Calculated properties

When Zr/1T-SnS2 monolayer (single adatom) is calculated with r2SCAN+rVV10 (remark: this method missed its lab check on metal adatoms; may depend on the cell and k-mesh), the adatom adsorption energy E_ads (gas-phase atom as zero, negative if bound) is -6.183 eV. We ran transition-state theory on ωB97M-V//r2SCAN+rVV10 on the etch step (*Ge)3GeF + H2O(g) + H2O(g) → (*Ge)3Ge(OH) + HF(g) + H2O(g) (H2O replacing F, with a second H2O as the proton's relay) on F-terminated Ge(111) with one F per top-layer Ge atom (simulation cell with a 1.25 nm² cross-section parallel to the surface) (remark: r2SCAN+rVV10 missed its lab check on barriers; the products lie above the transition state) and found that its log10 of the kinetic constant in s⁻¹ for the adsorbed molecule passing over the barrier at 25 °C is 10.5, its log10 of the kinetic constant in s⁻¹ for the adsorbed molecule passing over the barrier at 250 °C is 11.5 and its log10 of the kinetic constant in s⁻¹ for the adsorbed molecule passing over the barrier at 600 °C is 12.0. When an Al atom (bonded to 3 N at 1.86 to 1.90 Å and 1 Se at 2.38 Å; bonded to the added Se; 1.0 Å into the Al0.25Ga0.75N from the interface at the metal face (0001) of Al0.25Ga0.75N) at an N dangling bond (backed by two Si and one Al) with Se in place of the N (charge +2; 1.4 Å into the amorphous Si3N4 from the interface at the metal face (0001) of Al0.25Ga0.75N) in a stack of Si3N4/Al0.25Ga0.75N stack with interfaces on the polar Al0.25Ga0.75N faces is calculated with HSE06 hybrid DFT (remark: one small model of the interface; includes a wider rearrangement of the stack; its carriers may lie in a trap of the stack's own; a bond of the stack has broken), the ground-state intrinsic atomic orbital (IAO) charge on the aluminum atom is 0.96 e. We ran PBE0-D3(BJ)//ωB97X-D3(BJ) on the pre-reactive complex for gas-phase ligand exchange between InF3 and SiCl4 to form InClF2 and SiCl3F (S = 0) (remark: not checked against measurements) and found that its H − H(separated reactants) at 298 K is -35.5 kJ mol⁻¹. When CHCCCHC on Ir(100) is calculated with rev-vdW-DF2, the Bader charge on the adsorbate (net) is -0.68 e, the ΔΦ (after minus before adsorption) at one adsorbate per 1.19 nm² is -0.67 eV and the highest unscaled harmonic adsorbate frequency ω_max is 3134 1/cm. When one H atom on free-standing graphene with a divacancy is calculated with RPBE-D3(0) on r2SCAN+rVV10 geometries (remark: r2SCAN+rVV10 missed the one such barrier measured; a trap on the path costs more to leave; only between two bound sites, not for getting free; leaving the opening costs more; partly strain, at r2SCAN+rVV10's lattice constant), the sheet-crossing barrier Eb referenced to the landing site is 0.21 eV. When H at an interstitial site neighboring a P-on-In antisite defect (H(i)–P(In)) in InP (charge +1, atom: P with 1 H at 1.43 Å, 3 In at 2.56 Å and 1 P at 3.25 Å, 1.4 Å from the defect) is calculated with HSE06 ΔSCF on r2SCAN geometries (remark: such values missed their lab check, which had only other elements; one k-point can split like atoms by about 0.3 eV), the change in phosphorus 2p binding energy from its perfect-crystal value is 0.46 eV. When the surface step Ru(acac)_ad → Ru(CH3C(O)CHC(CH2)O)_ad + H_ad on ruthenium (10-11) (acac: acetylacetonate) is calculated with harmonic transition-state theory on optB88-vdW//rev-vdW-DF2 (remark: the same calculation in rev-vdW-DF2 missed its lab check on barriers), the log10 of the reverse rate constant in s⁻¹ at 300 °C, per site at unit coverages is 7.1.